Computed values

According to r2SCAN+rVV10, a film of Ta(110) on LuPO$_4$(110) (remark: this method failed a lab check: work of separation) has a work of separation of 1.49 J/m². According to r2SCAN+rVV10, a film of NdMg$_2$(100) on HfN(100) has a work of separation of 2.06 J/m², a shortest distance across of 2.28 Å and a contact potential of 0.936 eV. According to r2SCAN+rVV10, a film of Zr$_2$Ni(110) on Cu(111) has a work of separation of 3.44 J/m², a shortest distance across of 2.59 Å and a contact potential of -1.44 eV. According to r2SCAN+rVV10, F-43m AlAs(110) on I4/mmm Ca4Bi2O(001) has a work of separation of 0.425 J/m², a shortest distance across of 2.89 Å and an interface dipole of 0.816 eV. At the r2SCAN+rVV10 level, a film of RbLuO$_2$(10$\bar{1}$4) on tetragonal BaTiO$_3$(210) shows a work of separation of 1.30 J/m², a shortest distance across of 1.84 Å and an interface dipole of -1.45 eV. According to r2SCAN+rVV10, Pm-3m ThRh3(100) on Im-3m W(110) has a work of separation of 5.59 J/m², a shortest distance across of 2.48 Å and a contact potential of -0.229 eV. At the r2SCAN+rVV10 level, a film of Li(100) on Cu(100), fit 2 shows a work of separation of 2.04 J/m², a shortest distance across of 2.47 Å and a contact potential of -1.66 eV. At the r2SCAN+rVV10 level, a film of AlInN$_2$(110) [wurtzite (10-10)] on Ag$_2$ZnSiS$_4$(010) shows a work of separation of 1.23 J/m², a shortest distance across of 1.72 Å and an interface dipole of -1.01 eV. At the r2SCAN+rVV10 level, a film of Ir(100) on YGe$_3$(010), fit 2 shows a work of separation of 5.79 J/m², a shortest distance across of 2.53 Å and a contact potential of 0.611 eV. At the r2SCAN+rVV10 level, a film of MgPd(111) on TaN(10$\bar{1}$1) (P$\bar{6}$m2) shows a work of separation of 3.48 J/m², a shortest distance across of 2.30 Å and a contact potential of 0.118 eV. At the r2SCAN+rVV10 level, a film of Ti(0001) on YPO$_4$(110) (remark: this method failed a lab check: work of separation) shows a work of separation of 1.84 J/m². At the r2SCAN+rVV10 level, a film of FePd(001) on LaPd$_3$(100) shows a work of separation of 4.27 J/m², a shortest distance across of 2.56 Å and a contact potential of -0.175 eV.